Simulation summary

wurtzite GaN [P63mc], interstitial Au, charge +1, atom: Ga with 3 N at 1.87 to 2.05 Å, 1 Au at 2.26 Å and 2 Ga at 2.53 Å, part of the defect by PBEsol ΔSCF on r2SCAN geometries (remark: such values missed their lab check, which had only other elements) → core-level Ga 2p binding-energy shift (relative to the perfect crystal) 1.14 eV
amorphous InGaZnO4 (cooled at 3 K/ps), Ga atom (neighbours O at 1.81, 1.84, 1.86 and 1.88 Å; nearest metal Zn at 2.95 Å), defect-free, quenched sample 6 by HSE06 ΔSCF on r2SCAN geometries (remark: not checked against measurements; a learned potential made the glass) → core-level Ga 2p binding-energy shift (relative to its element's mean in the defect-free film) 0.07 eV